Computed values

LAK on r²SCAN geometries predicts that a Ga atom (neighbours O at 1.86, 1.86, 1.88 and 1.89 Å; nearest metal Ga at 2.94 Å; 4.07 Å from the defect) at an O vacancy holding two H (charge +1; as one H on metal and a hydroxyl; the missing O was bonded to 3 Ga; nearest metals Ga at 1.8 Å, Ga at 1.9 Å, Ga at 2.3 Å, Zn at 2.8 Å and Ga at 3.0 Å) in amorphous gallium-zinc oxide (5:1 Ga:Zn) (remark: not checked against measurements; a learned potential made the glass; the isotropic part lacks core polarization; this form is never the stable one in HSE06) has an isotropic hyperfine coupling a<sub>iso</sub> of gallium-69 of 35.9 MHz, a principal ⁶⁹Ga hyperfine coupling constant of smallest magnitude of 34.7 MHz, an intermediate-magnitude principal value of the ⁶⁹Ga hyperfine tensor of 34.9 MHz and a principal ⁶⁹Ga hyperfine coupling constant of largest magnitude of 38.1 MHz.

DFT (r2SCAN) gives the Be<sub>In</sub>-H<sub>i</sub> complex in InP (indium(III) phosphide) (charge 0, C3v symmetry, local vibrational mode: the 5th highest of 7 found about its light atoms, in a phonon gap) (remark: its lab check passed, but had no case like this; further local modes may be missing) a harmonic wavenumber of 262 cm⁻¹.

harmonic transition-state theory on r²SCAN+rVV10//rev-vdW-DF2 predicts that the reaction Ru(PhEt)(chd)* → Ru(chd)* + PhEt* on Ru(0001) precovered with 1.3 PhEt per nm² (1.59 nm² cell, PhEt: ethylbenzene, chd: 1,3-cyclohexadiene) (remark: the same calculation in rev-vdW-DF2 missed its lab check on clean surfaces' barriers; any barrier to entering the layer is left out; the saddle is mainly another motion than the bond's breaking; may be too fast, as any rise to the separated fragments isn't counted) has a decadic logarithm of the reactive sticking coefficient at 300 °C in the absence of blocking by the layer of -0.3.

harmonic transition-state theory on optB88-vdW//rev-vdW-DF2 gives loss of the last ligand from Al(N(CH<sub>3</sub>)<sub>2</sub>)* to form Al* and N(CH<sub>3</sub>)<sub>2</sub>* on Mo(321) (remark: the same calculation in rev-vdW-DF2 missed its lab check on barriers) a log10 k<sub>fwd</sub> (s⁻¹) at 200 °C of 8.0, a log10 k<sub>fwd</sub> (s⁻¹) at 300 °C of 8.9, a log10 k<sub>fwd</sub> (s⁻¹) at 400 °C of 9.5 and a lg(k<sub>rev</sub>/s⁻¹) at 300 °C, site-normalised, unit coverages of 4.6.

DFT (r2SCAN) predicts that an In atom (bonded to 6 O; 2.74 Å from the defect) at an O vacancy holding two H (charge +2; as one H on metal and a hydroxyl; the missing O was bonded to 2 In, 1 Ga and 1 Zn; nearest metals In at 2.0 Å, In at 2.2 Å, Ga at 2.2 Å, Zn at 2.9 Å and Ga at 3.4 Å) in amorphous oxide with a metal composition of In:Ga:Zn = 3:1:2 (remark: not checked against measurements; a learned potential made the glass; without the cell's charged background, about 0.2 eV higher per unit of positive charge; with the core hole its sign may differ) has an initial-state indium 1s core-electron binding energy minus its mean value in the film without defects of -0.07 eV and an In 1s BE shift (initial state only, same atom, defective minus pristine) of 0.37 eV.

DFT-PBEsol predicts that (Zn, Zr) co-doped layered hexagonal AlN with 8.33% Zn and 8.33% Zr on the cation sites, layers held flat (stress-free, one quasi-random Al40Zn4Zr4N48 cell) (remark: not checked against measurements) has a unit-cell dimension a of 3.347 angstrom and a c-axis lattice constant of 4.265 angstrom.

ωB97X-D3(BJ) predicts that gaseous AlMe2(CH2tBu)⁻ (doublet, anion of: dimethyl(neopentyl)aluminium) (remark: the ion is at best metastable) has a ZPE of 5.957 eV.

a mean-field microkinetic model on rev-vdW-DF2 (worse than guessing on published processes) gives an AB-type thermal ALD process for TaSi<sub>2</sub> on Si-terminated TaSi<sub>2</sub>(10-12) (A = Ta(N(CH<sub>3</sub>)<sub>2</sub>)5, B = SiH<sub>4</sub>) (doses: 10 Pa for 2 s then 100 Pa for 10 s, with 5 s purges) (remark: this model missed its lab check; the model has no sink for the precursor's carbon, so any that stays limits growth; saturation is unsure, as dense layers rebuild the surface; no growth of TaSi2, with solid SiC favoured; that may be false, as this functional puts deposition too far uphill; not yet steady) a net number of Si atoms deposited per unit area per cycle at 400 °C of 0.00 atoms/nm² and a net number of Ta atoms deposited per unit area per cycle at 400 °C of 0.00 atoms/nm².

r²SCAN+rVV10 predicts that P42/nmc-phase ZrO<sub>2</sub> with 12.5% Gd and 6.25% Ti cation substitution, compensated by vacancies on 3.12% of the O sites (stress-free, one quasi-random Zr26Gd4Ti2O62 cell) has a cell volume normalized per cation site of 33.86 Å³.

DFT-PBEsol predicts that polar orthorhombic HfO<sub>2</sub> (space group Pca2_1) with 6.25% of the cations replaced by La and 3.12% of the anions replaced by F (stress-free, one quasi-random Hf30La2O62F2 cell, uniform polarization reversal with oxygen crossing the cation planes, through Pbcm) (remark: not checked against measurements) has a polarisation switching barrier of 165.6 meV per formula unit, a ΔE(reversed − initial), same dopant site occupancy of 6.2 meV per formula unit and a P<sub>s</sub> = ΔP/2 along the c axis of 67.4 μC/cm2.

scalar-relativistic r²SCAN predicts that the N + S system (two neutral atoms in free space) (lowest electronic state found, classical scattering by the repulsive part of the potential, N striking S at rest, by laboratory energy) (remark: not checked against measurements) has a nuclear stopping cross-section S<sub>n</sub>(E) at E = 144 eV of 122 eV Å², a nuclear stopping cross-section S<sub>n</sub>(E) at E = 431 eV of 200 eV Å², a nuclear stopping cross-section S<sub>n</sub>(E) at E = 1437 eV of 271 eV Å² and a nuclear stopping cross-section S<sub>n</sub>(E) at E = 4311 eV of 317 eV Å².

optB88-vdW//rev-vdW-DF2 gives atomic H coadsorbed with 4.0 preadsorbed CHC per nm² on Rh(111) (1.01 nm² cell) (remark: the same calculation in rev-vdW-DF2 missed its lab check on clean surfaces; the surface itself rearranges) an energy of formation from H<sub>2</sub>(g) of -0.50 eV and an E<sub>ads</sub> − E<sub>ads</sub>(clean surface), positive if weaker of -0.04 eV.

HSE06-D3(BJ)//r²SCAN+rVV10 predicts that the reaction O-H* + Hf(NMe2)4 → O-Hf(NMe2)3* + HNMe2 (Hf(NMe2)4 = tetrakis(dimethylamido)hafnium) at a full inhibitor layer of ethanol (bound by EtOH + OH* → C2H5O* + H2O; 5.9 per nm²), less one molecule per cell, on non-crystalline HfO<sub>2</sub> with 6.7 surface OH groups per square nanometer (1.19 nm² cell) (remark: not checked against measurements; one patch of a glass that a learned potential made) has an E(adsorbed products) − E(separated reactants) of -0.36 eV.

r²SCAN+rVV10 predicts that a slab model of the tetragonal Hf<sub>0.5</sub>Zr<sub>0.5</sub>O<sub>2</sub> (112) surface (P42/nmc, free-standing, 8 cation layers) (indexed on a 3.6 × 3.6 × 5.2 Å cell, Hf and Zr in alternate planes, at -1.5% biaxial strain, bare) (remark: not checked against measurements) has an average net cation charge from Bader analysis in cation layer 1, counted from the termination with the higher vacuum level of 2.61 e, an average net cation charge from Bader analysis in cation layer 2, counted from the termination with the higher vacuum level of 2.64 e, an average net cation charge from Bader analysis in cation layer 3, counted from the termination with the higher vacuum level of 2.69 e, an average net cation charge from Bader analysis in cation layer 4, counted from the termination with the higher vacuum level of 2.67 e, an average net cation charge from Bader analysis in cation layer 5, counted from the termination with the higher vacuum level of 2.68 e and an average net cation charge from Bader analysis in cation layer 6, counted from the termination with the higher vacuum level of 2.68 e.

HSE06-D3(BJ)//r²SCAN+rVV10 gives the reaction Ru(dmbd)(CO)3 → Ru(dmbd)(CO)2* + CO (Ru(dmbd)(CO)3 = tricarbonyl(2,3-dimethylbutadiene)ruthenium) at a full inhibitor layer of trimethoxy(propyl)silane (bound by Si(nPr)(OMe)3 + H* → SiC5H13O2* + CH4O; 2.8 per nm²) on non-crystalline SiO<sub>2</sub> with 4.1 surface OH groups per square nanometer (1.45 nm² cell) (remark: not checked against measurements; from a constrained structure, not a true saddle; one patch of a glass that a learned potential made; the slab has a lower form) a transition-state energy relative to the separated reactants of 4.68 eV and an E<sub>a</sub> from the adsorbed state of 5.29 eV.

DFT (r2SCAN) gives interstitial Al in Zr4Al3 [P6/mmm] (Al-Al dumbbell on Al's site, oriented about ⟨112⟩) a relaxation volume in a 112-site supercell of 23.4 Å³.